Computed values

At the r2SCAN ΔSCF on r2SCAN+rVV10 geometries level, an O atom (bonded to H and C, and to Hf of the surface; accepting an H bond from N, donating an H bond to O) of intact adsorbed MeOH on aminated (001)-oriented monoclinic HfO₂ with surface densities of 3.8 nm⁻² for bridging NH₂ and 3.8 nm⁻² for bridging OH (θ = 0.95 nm⁻²) (remark: not checked against measurements; the surface is metastable, as it has a lower form) shows a core-level O 1s binding-energy shift (relative to O bonded to H and C in gaseous MeOH) of -0.95 eV, an initial-state part of the O 1s shift (relative to O bonded to H and C in gaseous MeOH) of 1.14 eV and a final-state (screening) part of the O 1s shift (relative to O bonded to H and C in gaseous MeOH) of -2.09 eV.
At the RPBE//rev-vdW-DF2 level, the reaction AlH3(N(CH3)3)* → AlH3* + N(CH3)3* on Mo(110) precovered with 2.3 (Cp) per nm² (supercell area of 1.75 nm²) shows an energy of the transition state relative to the gas-phase reactant of -1.08 eV.
According to DFT (r2SCAN), dissolved Rh in NbAl3 [I4/mmm] (rich limits set by the pure elements or spontaneous vacancies, ignoring other compounds) (remark: this method missed its lab check) has an equilibrium activation energy of diffusion by Al vacancies, from its most stable site (Nb-rich) of 3.69 eV and an equilibrium activation energy of diffusion by Al vacancies, from its most stable site (Al-rich) of 6.18 eV.
According to DFT (r2SCAN), a free-standing (110) slab, 1.82 nm thick, of orthorhombic TiSi₂ [Cmcm, orthorhombic] (32 atomic layers, symmetric Si termination, as-cut d12 = 0.40 Å to the subsurface Si layer, T = 300 K, I ∥ [001]) (remark: not checked against measurements) has a ballistic conductance per width of 6.49 G₀/nm, a ballistic conductance per cross-sectional area of 0.276 ×10¹⁵ S/m², a ratio to the bulk's ballistic conductance per area of 0.737 and a ratio to the bulk's conductivity (at the same constant relaxation time) of 0.400.
According to HISS, N replacing O, with added H, close to the interface of the a-SiO₂/a-InGaZnO₄ heterostructure, model no. 2 (1.8 angstroms inside the SiO₂ (amorphous) from interface 1) (remark: one site in one model; the passivant doesn't stay bonded at the defect; includes a wider rearrangement of the stack; an unsure charge correction; the same calculation in HSE06 missed its lab check) has a transition level above valence band of amorphous InGaZnO4 (+4/0) of 1.26 eV.
According to DFT (PBEsol), the band of the C-C stretch of CH bonded to two C and Hf (mixed with the rock of CH3 bonded to N; the lower in wavenumber of 2 such; one mode per cell) at the reacting site before the step O-Hf(C5H5)(NMe2)2* → O-HfH(C5H5)(NMe2)* + MeN=CH2 (earlier: HfCp(NMe2)3 binds at O-H and loses NMe2 as HNMe2) on α-cristobalite SiO2(101) with 4.9 single silanols per nm² (1.6 nm² cell) (remark: not checked against measurements) has an infrared intensity (per cell, field normal to the surface) of 0.5 km/mol.
At the r2SCAN+rVV10 level, the reaction P=O + HCl → P(Cl)-OH of one molecule with one P=O bond in Si₂₈B₆P₄O₇₅ glass (a borophosphosilicate with Si, B and P in the atomic proportions 14:3:2) (at one 1.45 Å bond picked as typical, with the attacked P bonded to O at 1.45, O at 1.57, O at 1.57 and O at 1.58 Å, and the double bond's O to 1 P, in the product) (remark: the glass is a bond-switching model) shows a Bader charge of the attacked P of 3.56 e, a Bader charge of the double bond's O of -1.40 e, a Bader charge of the molecule's Cl of -0.55 e and a Bader charge of the transferred H of 0.66 e.
According to ωB97M-V/SMD//B3LYP-D4, the fourth intermediate in the aqueous cleavage of the Si-N bond of Si(NHSiH3)2(NH2)-NHSiH3 (a cluster model of silicon nitride) by acid hydrolysis with H3O⁺ (3 further explicit waters, etchant at 1 mol/L, associative path; at this point: adduct) has a Si-N Wiberg bond order (bond to the leaving group) of 0.41, an intrinsic atomic orbital charge on the central Si of 1.74 e, an intrinsic atomic orbital charge on the leaving N of -0.93 e and a Si-O Wiberg bond order (new bond) of 0.74.
At the PBEsol on HSE06 geometries level, the gallium-chlorine pair (GaSi–ClC) in 4H-SiC (4H polytype, charge -1, spin 1/2, on the hexagonal site of C and the hexagonal site of Si, about C1 symmetry, nucleus: Si with 3 C at 1.83 to 1.84 Å, 1 Cl at 2.45 Å and 3 Si at 2.63 to 2.64 Å, with the most spin) shows a net spin on the atom (in its Voronoi cell) of 0.234 electrons.
At the HSE06 on r2SCAN geometries level, the recoil ejection of Cl from the surface of pristine Si(100) in the p(2×2) buckled-dimer reconstruction after an uptake of 6.8 HCl nm⁻² (outermost Cl atom with 1 Cl-Si bond to the surface, recoil along the outward surface normal, 1.18 nm² cell, 0 K) (remark: the same calculation in r2SCAN missed its lab check on differences between elements' cohesive energies) shows a frozen-atom removal energy (to take neutral Cl far away with every atom frozen) of 4.42 eV.
According to DFT-LDA, barium-doped Hf₀.₅Zr₀.₅O₂ in the polar Pca2_1 phase, Ba on 3.12% of cation sites with compensating V_O on 1.56% of O sites (in-plane lattice fixed to the polar phase's (001) plane at -1% biaxial strain, most stable orientation of this phase, one Zr₁₆Hf₁₅BaO₆₃ special quasirandom structure) (remark: not checked against measurements) has a shortest edge of the pseudocubic cell of 4.949 Å, a middle edge of the pseudocubic cell of 5.076 Å and a longest edge of the pseudocubic cell of 5.165 Å.
At the BEEF-vdW on rescaled rev-vdW-DF2 geometries level, W-substituted Ru(10-11) (one host atom replaced in the top layer) (remark: the same calculation in rev-vdW-DF2 missed its lab check on pure metals) shows a substitution energy (W taken from solid W, Ru returned to solid Ru) of 0.13 eV and a segregation energy (from the like site 4.4 Å deep, negative if this site is favored) of 0.40 eV.
According to LAK on r2SCAN geometries, a Ga atom (with a share of the trapped electrons; neighbours O at 1.85, 1.89 and 1.94 Å; nearest metal Ga at 2.42 Å; 1.59 Å from the defect) at an O vacancy holding one H (charge -1; as H on metal; the missing O was bonded to 2 Ga and 1 Zn; nearest metals Ga at 1.6 Å, Ga at 1.6 Å, Zn at 2.3 Å, Ga at 2.9 Å and Ga at 3.1 Å) in amorphous Ga-Zn-O with Ga:Zn = 5:1 (remark: such values missed their lab check; a learned potential made the glass; metals trap two of the electrons) has a quadrupole coupling C_Q of ⁷¹Ga of 21.8 MHz and a field-gradient asymmetry η of 0.84.
At the ωB97M-V/SMD//B3LYP-D4 with no outer waters level, the aqueous conversion of [Hf(C2H5O2)(OH)(H2O)6]²⁺ (dodecahedral, singlet, ligand bound by 1 alcohol O, protonated at alcohol O) to [Hf(C2H5O2)(OH)(H2O)4]²⁺ (octahedral, singlet, ligand bound by 1 alcohol O, protonated at alcohol O) (balanced by liquid water; ligand, in any protonation state: ethylene glycol) (remark: not checked against measurements) shows a standard Gibbs energy change at 25 °C of -4.8 kJ/mol.
At the r2SCAN molecular dynamics level, a primary knock-on phosphorus atom in cubic InP [F-43m, cubic] (single 14.3 eV recoil along [-0.2 -1 -0.57] in a 144-atom cell at 0 K, 4-fold In coordination, launched 29° from the vector to a bonded neighbour, initial line of flight passing 1.2 Å from the In atom 2.2 Å ahead) shows a potential energy over the perfect crystal's (at 3.59 fs) of 0.66 eV, a potential energy over the perfect crystal's (at 6.06 fs) of 2.02 eV, a potential energy over the perfect crystal's (at 8.69 fs) of 4.28 eV, a potential energy over the perfect crystal's (at 11.67 fs) of 6.93 eV, a potential energy over the perfect crystal's (at 17.19 fs) of 6.82 eV and a potential energy over the perfect crystal's (at 26.14 fs) of 4.47 eV.
According to DFT-LDA, indium-doped HfO₂ in the polar Pca2_1 phase, In on 6.25% of cation sites with compensating V_O on 1.56% of O sites ((111) film, -2% biaxial strain, Hf₃₀In₂O₆₃ SQS cell, homogeneous polarization switching with polar and spacer layers interchanged) (remark: not checked against measurements) has a switching barrier of 50.1 meV per formula unit, an energy of the reversed state relative to the start, with the dopants left in place of 15.1 meV per formula unit and a spontaneous polarization (half the charge switched along c) of 55.5 μC/cm².